DFT results

With HSE06-D3(BJ)//r2SCAN+rVV10 with a ωB97M-V cluster correction, we obtain for the etch step (*O)2SiF2 + H(g) → (*O)SiHF2 + *O• (H• breaking the Si-O back bond, from the Si side; once the site has reacted with 1 HF) on OH-functionalized amorphous SiO2 at 4.1 OH/nm² (initial-state bond distances from one Si at the site: 1.57 and 1.58 Å to F, 1.60 and 1.61 Å to O, with the 1.61 Å bond breaking, surface cell of 1.45 nm²) (remark: r2SCAN+rVV10 missed its lab check on barriers; a lower path may exist; one patch of a glass that a learned potential made; one site of one small amorphous model; semilocal DFT tends to lower or remove radicals' barriers; the saddle may be that of another motion; the surface is metastable, as it has a lower form) a reaction barrier measured from the adsorbed initial state of 2.83 eV, a ΔE‡ measured from the separated reactants of 2.80 eV, a ΔE‡_rev of 0.92 eV and a ΔE‡_overall (maximum of E_j − E_i with state j after state i) of 2.83 eV.